- β-Si3N4 (0001) surface holding 6.0 F atoms and 6.0 NH species per nm², Cl atom (bonded to Hf; one of 4 alike) of intact adsorbed HfCl4, 0.67 nm⁻² coverage: r2SCAN ΔSCF on r2SCAN+rVV10 geometries (remark: its lab check passed, but had no case like this) Cl 2p3/2 binding energy (referenced to the vacuum level of the adsorbate-free surface, calibrated to one measured line) 204.71 eV
- clean (110) face of TiO2 in the rutile structure, Cl atom (bonded to Ti of the surface) of reacted MoO2Cl2 (split into ClMoO2 (on O and Ti) and Cl (on Ti)), 0.87 nm⁻² coverage: r2SCAN ΔSCF on r2SCAN+rVV10 geometries (remark: its lab check passed, but had no case like this; other products may be lower) Cl 2p3/2 binding energy (referenced to the vacuum level of the adsorbate-free surface, calibrated to one measured line) 203.92 eV
- amorphous Al2O3 with a surface fluorine density of 7.2 nm⁻², Cl atom (bonded to Si; one of 2 alike) of intact adsorbed SiHCl3, 0.90 nm⁻² coverage: HSE06 ΔSCF on r2SCAN+rVV10 geometries (remark: its lab check passed, but had no case like this; one small patch, and a learned potential made the glass; the surface is metastable, as it has a lower form; at best metastable, as a reacted form is lower) Cl 2p3/2 binding energy (referenced to the vacuum level of the adsorbate-free surface, calibrated to one measured line) 206.56 eV
- monoclinic HfO2(-111) hydroxylated to 2.3 bridged and 2.3 terminal OH groups/nm², Cl atom (bonded to Hf; accepting an H bond from O) of intact adsorbed HfCp2Cl2, 0.76 nm⁻² coverage: HSE06 ΔSCF on r2SCAN+rVV10 geometries (remark: its lab check passed, but had no case like this) Cl 2p3/2 binding energy (referenced to the vacuum level of the adsorbate-free surface, calibrated to one measured line) 203.28 eV
- bare C54-TiSi2(001), Cl atom (bonded to Ti of the surface; one of 2 alike) of reacted SiCl2 (split into Si (on Si and Ti) and 2 × Cl (on Ti)), coverage 0.64 per nm²: RPBE ΔSCF on r2SCAN+rVV10 geometries (remark: its lab check passed, but had no case like this; the thin slab distorts; the surface is metastable, as it has a lower form; other products may be lower) Cl 2p3/2 binding energy (referenced to the Fermi level, calibrated to one measured line) 197.99 eV
- hydroxyl-terminated wurtzite ZnO(0001) with bridging OH at a surface density of 5.6 nm⁻², Cl atom (bonded to Si; accepting an H bond from O) of intact adsorbed SiHCl3, 0.92 nm⁻² coverage: PBEsol ΔSCF on r2SCAN+rVV10 geometries (remark: its lab check passed, but had no case like this; the slab has an unscreened polarization field; the slab's own field lowers the top's lines by roughly 0.2 eV against the substrate's; at best metastable, as a reacted form is lower; a bond of the surface opens) Cl 2p3/2 binding energy (referenced to the vacuum level of the adsorbate-free surface, calibrated to one measured line) 202.21 eV
- unpassivated germanium (100) in the p(2×2) tilted-dimer structure, Cl atom (bonded to Zr, and to Ge of the surface) of intact adsorbed ZrCl4, 0.78 nm⁻² coverage: PBEsol ΔSCF on r2SCAN+rVV10 geometries (remark: its lab check passed, but had no case like this) Cl 2p3/2 binding energy (referenced to the vacuum level of the adsorbate-free surface, calibrated to one measured line) 203.95 eV
- clean, symmetrically dimerized (2×1) diamond(100) surface, Cl atom (in C2H6ClSi; bonded to Si) of reacted SiMe3Cl (split into C2H6ClSi (on C) and CH3 (on C)), 0.99 nm⁻² coverage: r2SCAN ΔSCF on r2SCAN+rVV10 geometries (remark: its lab check passed, but had no case like this; other products may be lower) Cl 2p3/2 binding energy (referenced to the vacuum level of the adsorbate-free surface, calibrated to one measured line) 204.79 eV
- bare Cu(111) slab, Cl atom (bonded to In, and to Cu of the surface; one of 3 alike) of intact adsorbed InCl3, 1.14 nm⁻² coverage: RPBE ΔSCF on r2SCAN+rVV10 geometries (remark: its lab check passed, but had no case like this; at best metastable, as a reacted form is lower) Cl 2p3/2 binding energy (referenced to the Fermi level, calibrated to one measured line) 197.87 eV
- bare Ir(111) slab, Cl atom (bonded to Si, and to Ir of the surface) of intact adsorbed SiCl2, 0.98 nm⁻² coverage: PBEsol ΔSCF on r2SCAN+rVV10 geometries (remark: its lab check passed, but had no case like this; at best metastable, as a reacted form is lower) Cl 2p3/2 binding energy (referenced to the Fermi level, calibrated to one measured line) 198.79 eV
- SiO2(101) (α-cristobalite, 4.9 OCH3 nm⁻²), Cl atom (bonded to C of the surface) of reacted BCl3 (split into BCl2 (on O) and CH3Cl (with CH3 from the slab, with no bond to the surface)), 0.61 nm⁻² coverage: r2SCAN ΔSCF on r2SCAN+rVV10 geometries (remark: its lab check passed, but had no case like this; other products may be lower) Cl 2p3/2 binding energy (referenced to the vacuum level of the adsorbate-free surface, calibrated to one measured line) 204.69 eV
- bare, unpassivated NiSi(010) (space group No. 62, Pnma setting, b shortest), Cl atom (bonded to Si, and to Ni of the surface) of intact adsorbed SiMe2Cl2, 0.89 nm⁻² coverage: PBEsol ΔSCF on r2SCAN+rVV10 geometries (remark: its lab check passed, but had no case like this; the thin slab distorts; the surface is metastable, as it has a lower form; at best metastable, as a reacted form is lower) Cl 2p3/2 binding energy (referenced to the Fermi level, calibrated to one measured line) 200.34 eV
- clean MgO(100) surface, Cl atom (in Cl3Ti; bonded to Ti; Cl-Ti 2.27 Å) of the adsorbed product of the step TiCl4 → TiCl3* + Cl*, 0.71 nm⁻² coverage: PBEsol ΔSCF on r2SCAN+rVV10 geometries (remark: its lab check passed, but had no case like this; the product may have lower forms) Cl 2p3/2 binding energy (referenced to the vacuum level of the adsorbate-free surface, calibrated to one measured line) 202.76 eV
- hydroxylated hexagonal La2O3(0001) (10.0 OH/nm²), Cl atom (in Cl5Si2; bonded to Si; accepting an H bond from O; one of 4 alike) of the adsorbed product of the step O-H* + Si2Cl6 → O-Si(SiCl3)Cl2* + HCl (SiCl3 = trichlorosilyl), 0.83 nm⁻² coverage: r2SCAN ΔSCF on r2SCAN+rVV10 geometries (remark: its lab check passed, but had no case like this; one of several forms of this termination; the surface is metastable, as it has a lower form; the product may have lower forms; a little less sure, as it converged slowly) Cl 2p3/2 binding energy (referenced to the vacuum level of the adsorbate-free surface, calibrated to one measured line) 203.10 eV
- bare Co(0001) slab, Cl atom (in Cl4Ta; bonded to Ta, and to 2 Co of the surface; one of 2 alike) of the adsorbed product of the step TaCl5 → TaCl4* + Cl*, 1.19 nm⁻² coverage: RPBE ΔSCF on r2SCAN+rVV10 geometries (remark: its lab check passed, but had no case like this; the product may have lower forms) Cl 2p3/2 binding energy (referenced to the Fermi level, calibrated to one measured line) 199.00 eV
- bare GaN(10-10), Cl atom (bonded to Zr, and to Ga of the surface; one of 4 alike) of intact adsorbed ZrCl4, coverage 1.01 per nm²: PBEsol ΔSCF on r2SCAN+rVV10 geometries (remark: its lab check passed, but had no case like this) Cl 2p3/2 binding energy (referenced to the vacuum level of the adsorbate-free surface, calibrated to one measured line) 204.12 eV
- clean (-111) face of ZrO2 in the monoclinic phase, Cl atom (bonded to Si; Cl-Si 2.04 Å; one of 2 alike) of intact adsorbed Si2Cl6, 0.75 nm⁻² coverage: r2SCAN ΔSCF on r2SCAN+rVV10 geometries (remark: its lab check passed, but had no case like this; at best metastable, as a reacted form is lower) Cl 2p3/2 binding energy (referenced to the vacuum level of the adsorbate-free surface, calibrated to one measured line) 204.80 eV
- Si(100)-(2×1) with the dangling bond of every dimer atom saturated by one Cl, surface Cl atom (bonded to Ti of the adsorbate; 2.8 Å above the adsorbate-free surface's top heavy atom) beside reacted TiI4 (split into ClI3Ti (with Cl from the slab, with no bond to the surface) and I (on Si)), 0.85 nm⁻² coverage: PBEsol ΔSCF on r2SCAN+rVV10 geometries (remark: its lab check passed, but had no case like this; other products may be lower) Cl 2p3/2 binding energy (referenced to the vacuum level of the adsorbate-free surface, calibrated to one measured line) 204.52 eV
- bare Pt(111) slab, Cl atom (bonded to 3 Pt of the surface; one of 2 alike) of the adsorbed product of the step TiCl3* → TiCl2* + Cl* (earlier: TiCl4 dissociates at its bond to Cl), 0.94 nm⁻² coverage: RPBE ΔSCF on r2SCAN+rVV10 geometries (remark: its lab check passed, but had no case like this; the program warned about the relaxation's electronic state; the product may have lower forms) Cl 2p3/2 binding energy (referenced to the Fermi level, calibrated to one measured line) 198.40 eV
- bare W(110) slab, Cl atom (bonded to Zr, and to W of the surface; one of 3 alike) of intact adsorbed ZrCl4, 0.88 nm⁻² coverage: PBEsol ΔSCF on r2SCAN+rVV10 geometries (remark: its lab check passed, but had no case like this; partly dissociated, with a bond stretched by over 18%) Cl 2p3/2 binding energy (referenced to the Fermi level, calibrated to one measured line) 198.98 eV
- clean (11-20) surface of the 4H polytype of SiC, Cl atom (in BCl2; bonded to B, and to Si of the surface) of reacted BCl3 (split into BCl2 (on C and Si) and Cl (on Si)), 0.93 nm⁻² coverage: PBEsol ΔSCF on r2SCAN+rVV10 geometries (remark: its lab check passed, but had no case like this; other products may be lower) Cl 2p3/2 binding energy (referenced to the vacuum level of the adsorbate-free surface, calibrated to one measured line) 206.21 eV
- clean InAs(110) surface, Cl atom (bonded to In of the surface) of the adsorbed product of the step MoO2Cl2 → MoO2Cl* + Cl*, 0.64 nm⁻² coverage: HSE06 ΔSCF on r2SCAN+rVV10 geometries (remark: its lab check passed, but had no case like this; the product may have lower forms) Cl 2p3/2 binding energy (referenced to the vacuum level of the adsorbate-free surface, calibrated to one measured line) 202.41 eV
- bare zinc-blende ZnS(110), Cl atom (in Cl3Si; bonded to Si, and to Zn of the surface) of reacted SiCl4 (split into Cl3Si (on S and Zn) and Cl (on Zn)), coverage 0.82 per nm²: PBEsol ΔSCF on r2SCAN+rVV10 geometries (remark: its lab check passed, but had no case like this; other products may be lower) Cl 2p3/2 binding energy (referenced to the vacuum level of the adsorbate-free surface, calibrated to one measured line) 205.17 eV
- p(2×2) asymmetric-dimer phase of clean Si0.5Ge0.5(100), Cl atom (bonded to Mo, and to Si of the surface) of intact adsorbed MoO2Cl2, 0.82 nm⁻² coverage: HSE06 ΔSCF on r2SCAN+rVV10 geometries (remark: its lab check passed, but had no case like this; one random arrangement of the alloy; at best metastable, as a reacted form is lower; less sure, as electrons probably drifted into a level that the hole pulls down) Cl 2p3/2 binding energy (referenced to the vacuum level of the adsorbate-free surface, calibrated to one measured line) 204.55 eV
- β-Ga2O3 (010) surface without adsorbates, Cl atom (in Cl3Ti; bonded to Ti) of the adsorbed product of the step TiCl4 → TiCl3* + Cl*, 0.73 nm⁻² coverage: r2SCAN ΔSCF on r2SCAN+rVV10 geometries (remark: its lab check passed, but had no case like this; the surface is metastable, as it has a lower form; the product may have lower forms) Cl 2p3/2 binding energy (referenced to the vacuum level of the adsorbate-free surface, calibrated to one measured line) 205.03 eV
- bare Nb(110) slab, Cl atom (bonded to 3 Nb of the surface) of the adsorbed product of the step MoCl5 → MoCl4* + Cl*, 0.81 nm⁻² coverage: PBEsol ΔSCF on r2SCAN+rVV10 geometries (remark: its lab check passed, but had no case like this; the product may have lower forms) Cl 2p3/2 binding energy (referenced to the Fermi level, calibrated to one measured line) 199.58 eV
- bare Ta(110), Cl atom (bonded to 3 Ta of the surface; one of 2 alike) of reacted SiH2Cl2 (split into SiH (on Ta), H (on Ta) and 2 × Cl (on Ta)), coverage 0.81 per nm²: r2SCAN ΔSCF on r2SCAN+rVV10 geometries (remark: its lab check passed, but had no case like this; other products may be lower) Cl 2p3/2 binding energy (referenced to the Fermi level, calibrated to one measured line) 199.48 eV
- bare Rh(111) slab, Cl atom (bonded to 3 Rh of the surface; one of 2 alike) of the adsorbed product of the step WCl4* → WCl3* + Cl* (earlier: WCl5 dissociates at its bond to Cl), 1.01 nm⁻² coverage: PBEsol ΔSCF on r2SCAN+rVV10 geometries (remark: its lab check passed, but had no case like this; the product may have lower forms) Cl 2p3/2 binding energy (referenced to the Fermi level, calibrated to one measured line) 198.67 eV
- bare Ag(111) slab, Cl atom (bonded to 3 Ag of the surface) of the adsorbed product of the step TiCl4 → TiCl3* + Cl*, 0.87 nm⁻² coverage: RPBE ΔSCF on r2SCAN+rVV10 geometries (remark: its lab check passed, but had no case like this; the product may have lower forms) Cl 2p3/2 binding energy (referenced to the Fermi level, calibrated to one measured line) 197.69 eV
- (111) facet of In2O3 in the bixbyite structure, hydroxylated to 3.4 bridging OH per nm², Cl atom (bonded to 2 In of the surface) of reacted SiMe3Cl (split into C3H9Si (on O) and Cl (on In)), 0.56 nm⁻² coverage: r2SCAN ΔSCF on r2SCAN+rVV10 geometries (remark: its lab check passed, but had no case like this; other products may be lower) Cl 2p3/2 binding energy (referenced to the vacuum level of the adsorbate-free surface, calibrated to one measured line) 202.36 eV
- clean InP(110) surface, Cl atom (in Cl3Ti; bonded to Ti; one of 3 alike) of the adsorbed product of the step TiCl4 → TiCl3* + Cl*, 0.68 nm⁻² coverage: r2SCAN ΔSCF on r2SCAN+rVV10 geometries (remark: its lab check passed, but had no case like this; the product may have lower forms) Cl 2p3/2 binding energy (referenced to the vacuum level of the adsorbate-free surface, calibrated to one measured line) 204.45 eV
- Ru(0001) with a quarter monolayer of atomic oxygen adsorbed at hcp hollows in a (2×2) arrangement, Cl atom (bonded to Ge; one of 3 alike) of intact adsorbed GeCl4, 0.99 nm⁻² coverage: RPBE ΔSCF on r2SCAN+rVV10 geometries (remark: its lab check passed, but had no case like this; at best metastable, as a reacted form is lower) Cl 2p3/2 binding energy (referenced to the Fermi level, calibrated to one measured line) 199.17 eV